Formula	Space group	Case	Method	Remark	Result
Si (silicon)	-	substitutional Cl (Cl(Si)), charge 0, spin 1/2, about C1 symmetry, nucleus: Si with 3 Si at 2.31 to 2.32 Å, with the most spin	DD-PBE0 on HSE06 geometries	may be spin-contaminated	net spin on the atom (in its Voronoi cell) 0.410 electrons
cubic C (carbon)	Fd-3m	Ge-vacancy complex (V(C)–Ge(C)), charge +1, spin 1/2, about C2h symmetry, nucleus: C with 4 C at 1.53 to 1.56 Å, 1.53 Å from the atom with the most spin, mean of 2 alike	r²SCAN on HSE06 geometries	-	net spin on the atom (in its Voronoi cell) -0.001 electrons
α-quartz silica	-	Si-site Re (Re(Si)), charge +2, spin 1/2, about C2 symmetry, nucleus: Si with 4 O at 1.58 to 1.73 Å, 3.28 Å from the atom with the most spin, mean of 2 alike	PBEsol on HSE06 geometries	-	net spin on the atom (in its Voronoi cell) 0.003 electrons
4H-SiC	P63mc	Si on C's site next to vanadium (V, which isn't a vacancy) on Si's site, 4H polytype, charge -1, spin 1, on the quasi-cubic site of C and the quasi-cubic site of Si, about C3v symmetry, nucleus: Si with 4 C at 1.89 to 1.91 Å, 4.33 Å from the atom with the most spin	PBEsol on HSE06 geometries	-	net spin on the atom (in its Voronoi cell) 0.010 electrons
HfZrO4	Pc	W on Hf's site next to interstitial H, polar orthorhombic phase, Hf and Zr in alternate (001) planes, charge -1, spin 1, about C1 symmetry, nucleus: Hf with 7 O at 2.04 to 2.28 Å, 3.34 Å from the atom with the most spin	DD-PBE0 on HSE06 geometries	-	net spin on the atom (in its Voronoi cell) 0.007 electrons
monoclinic hafnium oxide	P2₁/c	Hf-site Si complexed with Hf-site Sc (Si(Hf)–Sc(Hf)), charge 0, spin 1/2, about C1 symmetry, nucleus: Hf with 7 O at 2.05 to 2.24 Å, 3.1 Å from the atom with the most spin	HSE06	a lower, rearranged state exists	net spin on the atom (in its Voronoi cell) -0.004 electrons; net d spin on the atom (in its PAW sphere) -0.004 electrons
tetragonal rutile tin dioxide	-	Sn-site Ag (Ag(Sn)), charge 0, spin 1/2, about C2h symmetry, nucleus: Sn with 6 O at 2.05 to 2.09 Å, 3.71 Å from the atom with the most spin, mean of 2 alike	HSE06	-	net spin on the atom (in its Voronoi cell) 0.000 electrons; net d spin on the atom (in its PAW sphere) 0.001 electrons
zinc-blende Si₀.₅Ge₀.₅	-	Si-site Tc (Tc(Si)), an ordered alloy, charge 0, spin 1/2, about D2d symmetry, nucleus: Ge with 4 Si at 2.40 to 2.41 Å, 6.06 Å from the atom with the most spin, mean of 8 alike	DD-PBE0 on HSE06 geometries	-	net spin on the atom (in its Voronoi cell) -0.001 electrons
GaP (gallium phosphide)	-	H in an interstitial position complexed with a P vacancy (Hᵢ–V(P)), charge -1, spin 1/2, about Cs symmetry, nucleus: P with 4 Ga at 2.35 to 2.40 Å, 2.4 Å from the atom with the most spin	HSE06	-	net spin on the atom (in its Voronoi cell) 0.075 electrons; net s spin on the atom (in its PAW sphere) 0.010 electrons; net p spin on the atom (in its PAW sphere) 0.029 electrons; net d spin on the atom (in its PAW sphere) 0.004 electrons
AlN (aluminum nitride)	-	N-site C complexed with Al-site Be (C(N)–Be(Al)), charge -1, spin 1/2, about C3v symmetry, nucleus: C with 3 Al at 1.90 Å, part of the defect and with the most spin	r²SCAN on HSE06 geometries	-	net spin on the atom (in its Voronoi cell) 0.649 electrons
InP (indium phosphide)	-	H in an interstitial position complexed with In-site B (Hᵢ–B(In)), charge 0, spin 1/2, about C3v symmetry, nucleus: In with 4 P at 2.55 to 2.56 Å, 6.29 Å from the atom with the most spin, mean of 3 alike	HSE06	this charge is never the stable one	net spin on the atom (in its Voronoi cell) 0.006 electrons; net s spin on the atom (in its PAW sphere) 0.001 electrons; net p spin on the atom (in its PAW sphere) 0.005 electrons; net d spin on the atom (in its PAW sphere) 0.001 electrons
C-type yttrium oxide	-	Y-site Hf complexed with Y-site Hf (Hf(Y)–Hf(Y)), charge -1, spin 1/2, on the Y site with 6 O at a mean 2.28 Å and the Y site with 6 O at a mean 2.28 Å, about C1 symmetry, nucleus: Y with 6 O at 2.28 to 2.36 Å, 3.84 Å from the atom with the most spin	DD-PBE0 on HSE06 geometries	-	net spin on the atom (in its Voronoi cell) 0.131 electrons
hexagonal La2O3	P-3m1	Ge on La's site next to Si on La's site, charge -1, spin 1/2, about C1 symmetry, nucleus: La with 7 O at 2.39 to 2.88 Å, 3.48 Å from the atom with the most spin	PBEsol on HSE06 geometries	this charge is never the stable one	net spin on the atom (in its Voronoi cell) 0.085 electrons
rutile germanium dioxide	-	Ge-site Si complexed with Ge-site As (Si(Ge)–As(Ge)), charge 0, spin 1/2, about C2v symmetry, nucleus: Si with 6 O at 1.78 to 1.86 Å, part of the defect, 2.86 Å from the atom with the most spin	HSE06	this charge is never the stable one	net spin on the atom (in its Voronoi cell) 0.005 electrons; net s spin on the atom (in its PAW sphere) 0.002 electrons; net p spin on the atom (in its PAW sphere) -0.001 electrons; net d spin on the atom (in its PAW sphere) 0.003 electrons
alpha-Al2O3	R-3c	Hf on Al's site next to La on Al's site, charge 0, spin 1/2, about C3 symmetry, nucleus: Hf with 6 O at 2.06 to 2.11 Å, part of the defect and with the most spin	DD-PBE0 on HSE06 geometries	-	net spin on the atom (in its Voronoi cell) 0.547 electrons
zircon-type hafnium silicate	-	Hf-site Sb (Sb(Hf)), charge -2, spin 1/2, about D2d symmetry, nucleus: Si with 4 O at 1.61 to 1.63 Å, 3.66 Å from the atom with the most spin, mean of 4 alike	HSE06	this charge is never the stable one	net spin on the atom (in its Voronoi cell) 0.000 electrons
monoclinic zirconia	P2₁/c	Zr-site Nb complexed with Zr-site Mg (Nb(Zr)–Mg(Zr)), charge -2, spin 1/2, about C1 symmetry, nucleus: Zr with 7 O at 2.06 to 2.28 Å, 3.44 Å from the atom with the most spin	PBEsol on HSE06 geometries	-	net spin on the atom (in its Voronoi cell) 0.014 electrons
Ge (germanium)	-	C-vacancy complex (V(Ge)–C(Ge)), at the measured lattice, charge -1, spin 1/2, about Cs symmetry, nucleus: Ge with 4 Ge at 2.44 to 2.46 Å, 5.8 Å from the atom with the most spin, mean of 2 alike	r²SCAN on HSE06 geometries	sensitive to the k-mesh	net spin on the atom (in its Voronoi cell) 0.016 electrons
tetragonal SrTiO3	I4/mcm	Ru on Ti's site, charge +2, spin 1, about C1 symmetry, nucleus: Ti with 6 O at 1.88 to 2.01 Å, 3.93 Å from the atom with the most spin	PBEsol on HSE06 geometries	some of the distortion may be the host's own	net spin on the atom (in its Voronoi cell) 0.009 electrons